{"formula": "isolated Na⁰–Tl⁰ atom pair", "case": "lowest electronic state found, head-on collision, by centre-of-mass energy", "xc": "scalar-relativistic r2SCAN", "remark": "not checked against measurements; lacks spin-orbit coupling, which matters here", "internuclear separation at closest approach for E = 1 eV [angstrom]": 2.180, "internuclear separation at closest approach for E = 3 eV [angstrom]": 1.941, "internuclear separation at closest approach for E = 10 eV [angstrom]": 1.613, "internuclear separation at closest approach for E = 30 eV [angstrom]": 1.324, "internuclear separation at closest approach for E = 100 eV [angstrom]": 1.038}
{"formula": "InGaZnO4 (indium gallium zinc oxide)", "sg": "P2/m, No. 10", "case": "Al-O pair (Al_Ga–O_i), Ga and Zn ordered in rows, charge +2, C1 symmetry, atom: the defect's Al, with 5 O as neighbours", "xc": "DFT-r2SCAN", "Einstein wavenumber ν̃_E in the stiffest direction with the remaining atoms held fixed [1/cm]": 561, "Einstein wavenumber along the intermediate principal axis (all other atoms fixed) [1/cm]": 473, "single-atom vibrational frequency in the softest direction with all other atoms frozen [1/cm]": 435}
{"formula": "SiH2N(C(CH3)(NCH3))(CH3) adsorbed on Ru(10-15)", "xc": "RPBE//rev-vdW-DF2", "remark": "the same calculation in rev-vdW-DF2 missed its lab check; some starts fell apart, so it may be short-lived", "E_form using CH4, NH3, SiH4 and H2 gases as references [eV]": 2.97}
{"formula": "gas-phase dissociative ionization e⁻ + Ru(acac)2 → Ru(acac) + acac⁺ (rearranged) + 2 e⁻", "case": "acac: acetylacetonato", "xc": "PBE0-D3(BJ)//ωB97X-D3(BJ)", "remark": "not checked against measurements; a ground state's spin is unsure", "thermodynamic threshold energy at 0 K [eV]": 12.90}
{"formula": "HO2⁻ oxidation of the germanium–hydrogen bond of Ge(GeH3)F2-H, a cluster representing germanium, in aqueous medium", "case": "3 further explicit waters, etchant at 1 mol/L, multistep oxidation", "xc": "B3LYP-D4/C-PCM", "remark": "this method missed its lab check; ωB97M-V's barriers for Ge and SiGe are far above those from measured etch rates", "rise in G at 25 °C evaluated between the same two points as the ωB97M-V barrier [kJ mol⁻¹]": 100.3}
{"formula": "solute Ti atom at the [1-10] symmetric tilt CSL boundary Σ19(331) in FCC Cu", "case": "one solute atom per 1.11 nm²", "xc": "DFT-r2SCAN", "remark": "not checked against measurements", "solute segregation energy at the fracture surface, lowest-energy site of both surfaces, relative to a substitutional site in bulk Cu (negative means attraction to the surface) [eV]": -0.29}
{"formula": "SiCl4 adsorbed on amorphous SiO2 with 4.1 F per nm²", "case": "coverage 0.69 per nm², intact", "xc": "r2SCAN+rVV10", "remark": "one small patch, and a learned potential made the glass; the surface is metastable, as it has a lower form", "q_ads (Bader, net) [e]": 0.03, "ΔE_vac on adsorption [eV]": -0.05}
{"formula": "amorphous Ga-Zn oxide (Ga:Zn = 1:5)", "case": "Zn atom (bonded to 4 O; 3.51 Å from the defect) at interstitial H (charge -1; as H on metal; nearest metals Zn at 1.7 Å, Zn at 1.8 Å, Zn at 2.6 Å, Zn at 3.3 Å and Zn at 3.3 Å)", "xc": "HSE06 on r2SCAN geometries", "remark": "such values missed their lab check; a learned potential made the glass; usually not the lowest form at this charge", "⁶⁷Zn quadrupole coupling constant (C_Q) [MHz]": 7.9}
{"formula": "missing O atom near the interface of amorphous Al2O3 with amorphous In3GaZn2O8", "case": "1.3 Å into the amorphous Al2O3 from interface 1, total charge +2, reaction: H in the O vacancy + H on a nearby anion → the vacancy + H2", "xc": "HISS + transition-state theory with a kT/h prefactor", "remark": "one path at one site in one model; an end point may not be fully relaxed; may include a change elsewhere in the stack; not checked against measurements", "log10 of the ZPE-corrected reverse rate constant in s⁻¹ at 125 °C": 7.5, "log10 of the ZPE-corrected reverse rate constant in s⁻¹ at 400 °C": 10.0}
{"formula": "gaseous RhI3", "case": "name: rhodium triiodide", "xc": "B2GP-PLYP-D3(BJ)//ωB97X-D3(BJ)", "remark": "not checked against measurements; a ground state's spin is unsure; spin-contaminated; an electronic state is unsure", "VIE [eV]": 9.15}
{"formula": "oxygen interstitial close to the amorphous HfO2/amorphous InGaZn4O7 interface", "case": "3.3 Å into the amorphous InGaZn4O7 from interface 1, bonded to 1 O + 2 Zn at charge 0, bonded to 1 Hf + 3 Zn at charge -2", "xc": "DFT-HSE06", "remark": "one site in one model; a metastable level; the glass itself may hold the carrier; includes a wider rearrangement of the stack; the defect moves or rebonds away from this site; its depth differs with its charge; this method missed its lab check; includes rebonding", "mass-weighted displacement ΔQ between charge states 0 and -1 [amu^½ Å]": 16.7}
{"formula": "rammelsbergite (NiAs2)", "sg": "Pnnm", "case": "r2SCAN structure, axes c < a < b", "xc": "r2SCAN + SOC + Boltzmann transport with a constant mean free path", "remark": "not checked against measurements", "Δρ_⊥/ρ_0 (orbital, averaged over three axes, Bλ = 100 T·nm) [%]": 1.8, "Δρ_⊥/ρ_0 (orbital, averaged over three axes, Bλ = 1000 T·nm) [%]": 43, "ordinary (orbital) longitudinal magnetoresistance averaged over three axes at a field–mean-free-path product of 100 T nm [%]": 0.44, "ordinary (orbital) longitudinal magnetoresistance averaged over three axes at a field–mean-free-path product of 1000 T nm [%]": 11}
{"formula": "the aqueous cleavage of the Si-O bond of Si(NH2)3-OSiH3 (a cluster model of silicon oxynitride) by F⁻", "case": "3 further explicit waters, etchant at 1 mol/L, associative path", "xc": "PBE0-D3(BJ)/SMD//B3LYP-D4", "remark": "this method missed its lab check", "free energy of the pre-reaction complex with respect to the isolated reactants at 25 °C [kJ mol⁻¹]": 28.6, "ΔG_TS1 relative to the sum of the isolated reactants (Si–F bond making, T = 25 °C) [kJ mol⁻¹]": 56.0, "ΔG(separated reactants → intermediate adduct) at 25 °C [kJ mol⁻¹]": 28.1, "Gibbs free energy of TS2 (Si–O bond cleavage) relative to the separated reactants at 25 °C [kJ mol⁻¹]": 69.2, "ΔG_PC relative to isolated reactants (T = 25 °C) [kJ mol⁻¹]": 8.5}
{"formula": "clean C54-TiSi2(001) surface", "case": "reaction aniline → NHPh* + H* (by N-H scission, with further changes of bonds), 1.57 nm² cell", "xc": "r2SCAN+rVV10", "remark": "not checked against measurements; other bonds change too; the slab has a lower form", "ΔE_rxn (separated reactants → adsorbed products) [eV]": -1.74}
{"formula": "P42/nmc-phase Hf0.5Zr0.5O2 whose cation sites are 6.25% Gd and whose O sites are 1.56% vacant, the vacancies compensating the dopant", "case": "clamped to the polar phase's (001) plane at -1% biaxial strain, in its own lowest orientation, one quasi-random Hf15Zr15Gd2O63 cell", "xc": "r2SCAN+rVV10", "remark": "the tetragonal cell is distorted, and is tetragonal only on average", "effective CN of Gd": 7.7, "average bond length l_av of Gd [angstrom]": 2.357, "effective CN of Hf": 6.3, "average bond length l_av of Hf [angstrom]": 2.115, "effective CN of Zr": 6.8, "average bond length l_av of Zr [angstrom]": 2.158}
{"formula": "gaseous Zn(iPr)", "case": "name: isopropylzinc", "xc": "ωB97M-V//ωB97X-D3(BJ)", "Zn 4s character of the added electron's orbital in the geometry-optimised anion [%]": 41, "C 2p character of the added electron's orbital in the geometry-optimised anion [%]": 29, "C 2s character of the added electron's orbital in the geometry-optimised anion [%]": 6, "H 1s character of the added electron's orbital in the geometry-optimised anion [%]": 4, "added-electron orbital character not attributable to occupied free-atom shells (geometry-optimized anion) [%]": 18, "RMS orbital radius of the additional electron in the relaxed negative ion [angstrom]": 2.5}
{"formula": "dissociation of adsorbed SiCl3N(CH3)2 into adsorbed N(CH3)2 and SiCl3 on the Si-terminated NiSi2(111) surface", "xc": "harmonic transition-state theory on RPBE//rev-vdW-DF2", "remark": "only an estimate, as no saddle converged; further bonds break past the saddle; the reactant is unbound in this method, so this means little", "log10 of the forward rate constant in s⁻¹ at 200 °C": -2.3, "log10 of the forward rate constant in s⁻¹ at 300 °C": 0.0, "log10 of the forward rate constant in s⁻¹ at 400 °C": 1.6}
{"formula": "clean molybdenum (110) surface", "case": "reaction Mo(CO)6 → Mo(CO)5* + CO* at a full inhibitor layer of hexanethiol (bound by HexSH → C6H13* + S* + ½ H2; 2.6 per nm²), 1.54 nm² cell", "xc": "r2SCAN+rVV10", "remark": "not checked against measurements; other bonds change too; the inhibitors move aside, over an unknown barrier", "ΔE_rxn (separated reactants → adsorbed products) [eV]": -1.51}
{"formula": "cleavage of fluorine from surface-bound PF3, with PF2 and F both staying adsorbed, on RuAl(100) terminated by aluminum", "xc": "optB88-vdW//rev-vdW-DF2", "remark": "not checked against measurements; an adsorbate has partly split", "reaction energy E_rxn, non-interacting separate adsorbates [eV]": -0.43}
{"formula": "aqueous cleavage of the Ti-N bond of Ti(OOH)(OH)2-NHTi(OH)3 (a cluster model of titanium nitride in peroxide) by HF with H3O⁺", "case": "3 further explicit waters, etchant at 1 mol/L, its parts already together, a path on which the metal first binds the new group", "xc": "ωB97M-V/SMD//B3LYP-D4", "remark": "this method missed its lab check; no saddle was found, so a constrained structure stands in for it; includes the metal's uptake of water; the metal may hold too few waters; forms with a further bridge, which can be much lower, were left out", "Gibbs free energy of TS2 (Ti–N bond cleavage) relative to the separated reactants at 25 °C [kJ mol⁻¹]": -28.7}
{"formula": "aqueous half-reaction [MoF5(OH)]⁻ + H⁺ + e⁻ ⇌ [MoF5(H2O)]⁻", "xc": "r2SCAN-D4/SMD//B3LYP-D4 with no outer waters", "remark": "the same calculation in ωB97M-V/SMD missed its lab check; the method's mean absolute error on like measurements is 0.26 V", "standard reduction potential vs. SHE [V]": 0.09}
{"formula": "Ga2O3 (amorphous)", "case": "Ga atom (bonded to 5 O at 1.83 to 2.11 Å), defect-free, quenched sample 2", "xc": "LAK on r2SCAN geometries", "remark": "such values missed their lab check; a learned potential made the glass", "gallium-71 quadrupolar coupling C_Q [MHz]": 13.4}
{"formula": "c-elemental silicon", "case": "Ag-H pair (Ag_Si–H_i), charge +1, spin 1/2, about C1 symmetry, nucleus: Si with 4 Si at 2.36 to 2.37 Å, 3.76 Å from the atom with the most spin", "xc": "PBEsol on HSE06 geometries", "spin density integrated over the atom's Voronoi cell [electrons]": 0.028}
{"formula": "a-Si3N4 with 4.3 NH2/nm² and 4.3 NH/nm²", "case": "MoF6 adsorbed on a full inhibitor layer of acetic acid (bound by AcOH + NH2* → C2H3O2* + NH3; 4.3 per nm²), less one molecule per cell,, 1.16 nm² cell, gas at 10 Pa", "xc": "transition-state theory on rev-vdW-DF2//r2SCAN+rVV10", "remark": "not checked against measurements; one patch of a glass that a learned potential made; the slab has a lower form; with estimated vibrations", "log10 θ_eq of the intact molecule at 400 °C, neglecting reactions": -9.3}